DFT results

## amorphous In-Ga-Zn-O (In:Ga:Zn = 2:1:1), O atom (bonded to 1 In, 1 Ga and 1 Zn; 3.53 Å from the defect) at an O vacancy holding one H (charge -1; as H on metal; the missing O was bonded to 1 In, 1 Ga and 1 Zn; nearest metals In at 2.2 Å, In at 2.6 Å, Ga at 3.3 Å, Zn at 3.6 Å and Ga at 3.8 Å)
r2SCAN results
remark: such values missed their lab check; a learned potential made the glass; it may ionize in a larger cell; metals trap two of the electrons, and in HSE06 such forms are almost never as stable as charge +1; includes a lasting rearrangement of the glass
C_Q(¹⁷O): 4.28 MHz
electric-field-gradient (EFG) asymmetry η: 0.57

## amorphous InGaZnO₄ generated with a cooling rate of 3 K/ps, O atom (of a hydroxyl; neighbours Zn at 2.07 Å (which has 4 O), In at 2.22 Å (6 O), In at 2.29 Å (6 O); H at 0.975 Å; 0.97 Å from the defect) at interstitial H (charge -1; as a hydroxyl; nearest metals Zn at 2.3 Å, Zn at 2.5 Å, In at 2.6 Å, In at 2.6 Å and Ga at 3.0 Å)
LAK on r2SCAN geometries results
remark: such values missed their lab check; a learned potential made the glass; it may ionize in a larger cell; metals trap two of the electrons, and in HSE06 such forms are almost never as stable as charge +1
C_Q(¹⁷O): -5.96 MHz
electric-field-gradient (EFG) asymmetry η: 0.32

## amorphous In-Ga-Zn-O (In:Ga:Zn = 4:2:3), O atom (bonded to 1 Ga and 3 Zn; 2.63 Å from the defect) at an O vacancy (charge 0; the missing O was bonded to 2 In and 2 Zn; nearest metals In at 1.7 Å, In at 2.2 Å, Zn at 2.2 Å, Zn at 2.6 Å and In at 3.4 Å)
HSE06 on r2SCAN geometries results
remark: such values missed their lab check; a learned potential made the glass
C_Q(¹⁷O): 1.73 MHz

## amorphous Ga₂O₃ (a-Ga₂O₃), O atom (bonded to 3 Ga at 1.86 to 1.98 Å), non-defective cell, melt-quench realization 4
HSE06 on r2SCAN geometries results
remark: such values missed their lab check; a learned potential made the glass
C_Q(¹⁷O): 4.04 MHz

## amorphous In-Ga-Zn-O (In:Ga:Zn = 3:1:2), O atom (bonded to 3 In and 1 Zn at 2.10 to 2.49 Å), non-defective cell, melt-quench realization 3
r2SCAN results
remark: such values missed their lab check; a learned potential made the glass
C_Q(¹⁷O): 3.82 MHz
electric-field-gradient (EFG) asymmetry η: 0.77

## a-In-Zn-O (cation ratio In:Zn = 2:1), O atom (bonded to 3 In and 1 Zn at 2.09 to 2.21 Å), non-defective cell, melt-quench realization 2
r2SCAN results
remark: such values missed their lab check; a learned potential made the glass; the sign means little, as η is near 1
C_Q(¹⁷O): 2.30 MHz
electric-field-gradient (EFG) asymmetry η: 0.94

## amorphous In-Ga-Zn oxide (In:Ga:Zn = 2:2:1), O atom (bonded to 3 In and 1 Ga; 2.90 Å from the defect) at interstitial H (charge -1; as H on metal; nearest metals In at 1.9 Å, In at 2.0 Å, Zn at 2.5 Å, Ga at 2.7 Å and Zn at 3.1 Å)
LAK on r2SCAN geometries results
remark: such values missed their lab check; a learned potential made the glass; usually not the lowest form at this charge; includes a lasting rearrangement of the glass
C_Q(¹⁷O): 1.55 MHz

## amorphous In-Ga-Zn oxide (In:Ga:Zn = 5:1:6), O atom (bonded to 1 In and 3 Zn; to 2 In and 2 Zn without the defect; 3.14 Å from the defect) at an O vacancy holding one H (charge -1; as H on metal; the missing O was bonded to 2 In and 2 Zn; nearest metals In at 1.6 Å, In at 1.9 Å, In at 2.5 Å, Zn at 2.5 Å and Zn at 2.8 Å)
r2SCAN results
remark: such values missed their lab check; a learned potential made the glass; it may ionize in a larger cell; metals trap two of the electrons, and in HSE06 such forms are almost never as stable as charge +1; includes a lasting rearrangement of the glass
C_Q(¹⁷O): -1.72 MHz
electric-field-gradient (EFG) asymmetry η: 0.69

## amorphous In-Ga-Zn-O (In:Ga:Zn = 1:3:2), O atom (bonded to 1 In, 1 Ga and 2 Zn; 2.75 Å from the defect) at interstitial H (charge -1; as a hydroxyl; nearest metals Zn at 2.4 Å, Zn at 2.5 Å, Zn at 2.8 Å, In at 2.9 Å and Ga at 2.9 Å)
r2SCAN results
remark: such values missed their lab check; a learned potential made the glass; metals trap two of the electrons, and in HSE06 such forms are almost never as stable as charge +1
C_Q(¹⁷O): -2.67 MHz
electric-field-gradient (EFG) asymmetry η: 0.64

## a-Ga-Zn-O (cation ratio Ga:Zn = 2:1), O atom (bonded to 3 Ga at 1.81 to 1.90 Å), non-defective cell, melt-quench realization 1
LAK on r2SCAN geometries results
remark: such values missed their lab check; a learned potential made the glass
C_Q(¹⁷O): 5.63 MHz

## amorphous In-Ga-Zn-O (In:Ga:Zn = 2:3:1), O atom (bonded to 1 In and 2 Ga at 1.84 to 2.07 Å), non-defective cell, melt-quench realization 2
r2SCAN with semicore states results
remark: such values missed their lab check; a learned potential made the glass
C_Q(¹⁷O): 5.64 MHz

## amorphous In-Ga-Zn-O (In:Ga:Zn = 4:1:1), O atom (bonded to 3 In and 1 Zn; 3.51 Å from the defect) at interstitial H (charge +1; as a hydroxyl; nearest metals Zn at 2.2 Å, Zn at 2.3 Å, In at 2.7 Å, In at 2.7 Å and In at 2.8 Å)
r2SCAN results
remark: such values missed their lab check; a learned potential made the glass; includes a lasting rearrangement of the glass
C_Q(¹⁷O): 2.60 MHz
electric-field-gradient (EFG) asymmetry η: 0.71